Calculated properties

## HCl* → Cl* + H* elementary step on the (110) facet of Al<sub>3</sub>Ta (Al termination, 9.3 C/nm² precoverage), A = 1.4 nm²
rev-vdW-DF2 results
remark: the layer has a lower arrangement that the search missed; the barrier may be far too high, as the path may not begin at the reactant's lowest pose; the surface itself rearranges; the layer rearranges into a higher form than its reference, and a lower one may exist; the search may have missed a lower arrangement of the layer; may include a further rebuilding of the surface
Cl–H distance in the transition state, breaking bond: 1.46 angstrom
modulus of the imaginary harmonic frequency of the transition structure on a rigid slab: 83 cm⁻¹
E<sub>ZPE</sub>(TS) − E<sub>ZPE</sub>(IS): -0.06 eV